Calculated properties

non-crystalline InGaZnO₄, Zn atom (bonded to 4 O and 1 H; to 5 O without the defect; 2.21 Å from the defect) at an O vacancy holding one H (charge +1; as H on metal; the missing O was bonded to 2 In and 2 Zn; nearest metals In at 2.0 Å, Zn at 2.2 Å, Zn at 2.2 Å, In at 2.6 Å and Zn at 3.2 Å) by HSE06 on r²SCAN geometries (remark: such values missed their lab check; a learned potential made the glass) → ⁶⁷Zn NMR quadrupolar coupling parameter C_Q 22.7 MHz
amorphous mixed oxide of indium, gallium and zinc in the atomic proportions 1:1:2, Zn atom (bonded to 3 O; to 4 O without the defect; 2.99 Å from the defect) at interstitial H (charge -1; as a hydroxyl; nearest metals Zn at 2.4 Å, Ga at 2.6 Å, Ga at 2.7 Å, Zn at 3.0 Å and Ga at 3.0 Å) by LAK on r²SCAN geometries (remark: such values missed their lab check; a learned potential made the glass; metals trap two of the electrons, and in HSE06 such forms are almost never as stable as charge +1) → ⁶⁷Zn NMR quadrupolar coupling parameter C_Q -12.7 MHz